First-principles data

interstitial O at the asymmetric 70° grain boundary (10 -6 -4 1)/(8 -6 -2 -9) in hcp Ru, site ranked 100 of 137 from the most stable by a learned potential, 0.99 solute atoms per nm²
functional: RPBE
remark: not checked against measurements
segregation energy vs. lowest-energy bulk site in Ru (E_seg < 0: bound): -0.73 eV